- wurtzite ZnO doped with Mg (25% of all cation sites), with the dopants restricted to alternating c-planes, supercell of Zn36Mg12O48, σij = 0 for all components: r2SCAN+rVV10 (remark: not checked against measurements) basal-plane static dielectric constant at fixed strain 7.66, static dielectric tensor component ε33 at fixed strain 8.42
- strontium- and hafnium-codoped wurtzite AlN, with 25% and 25% of cation sites occupied, respectively, 0 GPa, Al24Sr12Hf12N48 quasirandom supercell, single configuration: DFT (LDA) basal-plane static dielectric constant at fixed strain 12.63, static dielectric tensor component ε33 at fixed strain 15.63
- wurtzite AlN with a B cation site fraction of 25% and every dopant column along c fully occupied, supercell of Al36B12N48, σij = 0 for all components: r2SCAN+rVV10 basal-plane static dielectric constant at fixed strain 8.88, static dielectric tensor component ε33 at fixed strain 9.87
- Al0.75Sc0.25N (wurtzite), B content 8.33% of cation sites, (0001)-oriented film at 0% biaxial strain, single Al32Sc12B4N48 special quasirandom structure: DFT (PBEsol) (remark: not checked against measurements) basal-plane static dielectric constant at fixed strain 10.40, static dielectric tensor component ε33 at fixed strain 13.02
- GaN (wurtzite), Lu content 33.3% of cation sites, 0 GPa, Ga32Lu16N48 quasirandom supercell, single configuration: DFT (LDA) (remark: not checked against measurements) basal-plane static dielectric constant at fixed strain 10.71, static dielectric tensor component ε33 at fixed strain 13.19
- wurtzite AlN with Zn on 8.33% of the cation sites and Si on 8.33% of the cation sites, (0001) film at 0% biaxial strain, one quasi-random Al40Zn4Si4N48 cell: DFT (LDA) (remark: not checked against measurements) basal-plane static dielectric constant at fixed strain 8.44, static dielectric tensor component ε33 at fixed strain 9.94
- zinc- and hafnium-codoped wurtzite AlN, with 16.7% and 16.7% of cation sites occupied, respectively, (0001)-oriented film at +1% biaxial strain, single Al32Zn8Hf8N48 special quasirandom structure: DFT (PBEsol) (remark: not checked against measurements) basal-plane static dielectric constant at fixed strain 10.24, static dielectric tensor component ε33 at fixed strain 14.55
- BeO (wurtzite), Zn content 8.33% of cation sites, 0 GPa, Be44Zn4O48 quasirandom supercell, single configuration: DFT (LDA) (remark: not checked against measurements) basal-plane static dielectric constant at fixed strain 6.95, static dielectric tensor component ε33 at fixed strain 7.72, ε∞ (E ⊥ c) 3.20, electronic dielectric constant along [0001] 3.27
- Al0.75Sc0.25N (wurtzite), La content 16.7% of cation sites, 0 GPa, Al28Sc12La8N48 quasirandom supercell, single configuration: DFT (PBEsol) basal-plane static dielectric constant at fixed strain 13.44, static dielectric tensor component ε33 at fixed strain 17.01
- ZnO (wurtzite), Sr content 25% of cation sites, 0 GPa, Zn36Sr12O48 quasirandom supercell, single configuration: r2SCAN+rVV10 (remark: not checked against measurements) basal-plane static dielectric constant at fixed strain 9.71, static dielectric tensor component ε33 at fixed strain 10.99
- AlN (wurtzite), La content 33.3% of cation sites, (0001)-oriented film at -3% biaxial strain, single Al32La16N48 special quasirandom structure: DFT (r2SCAN) (remark: not checked against measurements) basal-plane static dielectric constant at fixed strain 15.54, static dielectric tensor component ε33 at fixed strain 18.59
- magnesium- and molybdenum-codoped wurtzite AlN, with 25% and 8.33% of cation sites occupied, respectively, 0 GPa, Al32Mg12Mo4N48 quasirandom supercell, single configuration: hybrid DFT (HSE06) basal-plane static dielectric constant at fixed strain 9.75, static dielectric tensor component ε33 at fixed strain 11.77